Calculated properties

We ran transition-state theory on rev-vdW-DF2//r2SCAN+rVV10 (no better than guessing on published processes) on the initial uptake of tricarbonyl(trimethylenemethane)ruthenium after the inhibitor bis(dimethylamino)dimethylsilane (100 Pa; a layer with a one-molecule gap in each cell wherever it stays, which leaves SiOCH with none) on bare Mo(110) surface versus a methylated amorphous SiO2 surface used to model SiOCH, with 2.8 Si-CH3 and 1.4 OH per nm² (precursor at 10 Pa) (remark: this method missed its lab check on sticking probabilities; first steps on ideal surfaces, not a film's selectivity; one patch of a glass that a learned potential made; the limits are for a further step that takes 1 s or no time; the slab may have a lower form; this approach missed its lab check on selectivity; uptake on Mo(110) may be too high; uptake on SiOCH may be too low) and found that its minimum log10 ratio of the uptake rate on Mo(110) to that on SiOCH at 250 °C is 9.9, its minimum log10 ratio of the uptake rate on Mo(110) to that on SiOCH at 350 °C is 9.0, its upper limit of the log10 uptake-rate ratio Mo(110)/SiOCH at 250 °C is 12.3 and its upper limit of the log10 uptake-rate ratio Mo(110)/SiOCH at 350 °C is 13.1.